Computed values

Sr3Au2In7 (#12) by PET-MAD-S 1.6 (machine-learned potential) -> frequency of the lowest Γ-point optical mode (negative values denote imaginary frequencies) 33.92 cm-1
SrNiAl2 (#160) by DFT (PBEsol) -> frequency of the lowest Γ-point optical mode (negative values denote imaginary frequencies) 94.29 cm-1